Calculated properties

Q: What does RPBE give for tin diffusion along the coincidence-site-lattice interface between rhodium (111) and titanium-terminated TiN(111) (commensurate 16:13 interface supercell, rotated 13.9°, TiN strained -0.4%/-0.4%) (remark: the same calculation in r2SCAN missed its lab check; an idealized interface; metastable, as the host can rebuild around the defect)?
A: The vacancy-mediated migration barrier of substitutional Sn on Rh sites along [-101], as an Sn–vacancy pair is 1.77 eV and the vacancy-mediated migration barrier of substitutional Sn on Rh sites along [1-21], as an Sn–vacancy pair is 1.77 eV.